ZrAuGa in P63/mmc | hybrid DFT (HSE06) | E_form: -0.64 eV per atom
ZnSiSbAs in Pc, 2/2 superlattice | DFT (r2SCAN) | E_form: -0.12 eV per atom
HfZrNi2Au2Si4 in P-4m2, 1 + 1 superlattice | r2SCAN-L (remark: doubtful: it includes the strain energy of another functional's geometry) | E_form: -0.37 eV per atom
RhAuCd2In2 in P4mm, 1 + 1 superlattice | DFT (r2SCAN) | E_form: -0.24 eV per atom
VPd2 in Immm | hybrid DFT (HSE06) (remark: doubtful: it includes the strain energy of another functional's geometry) | E_form: -0.32 eV per atom
ordered Hf0.5Ti0.5In0.5Al0.25Ga0.25 in Pmm2, 1/1 superlattice | DFT (LDA) (remark: doubtful: it includes the strain energy of another functional's geometry) | E_form: -0.34 eV per atom
ScTiCuAl3 in P3m1, 1/1 superlattice | DFT (PBEsol) | E_form: -0.38 eV per atom
Ta4Al3Si3 in P2/m, 1/1 superlattice | AM05 (remark: doubtful: it includes the strain energy of another functional's geometry) | E_form: -0.32 eV per atom